Calculated properties

PET-OMAD-S (machine-learned potential) run on Ba4Zn2In in R-3m (remark: without LO-TO splitting) finished: highest zone-center phonon frequency = 99 cm⁻¹
PET-OMat-S (machine-learned potential) run on Ga2Al2BAs5 in R3m (remark: without LO-TO splitting) finished: highest zone-center phonon frequency = 617 cm⁻¹
PBEsol run on Ti6CuGa2 in P-62m (remark: without LO-TO splitting) finished: highest zone-center phonon frequency = 289 cm⁻¹
PBEsol run on PdAgF4 in P2_1/c (remark: without LO-TO splitting) finished: highest zone-center phonon frequency = 514 cm⁻¹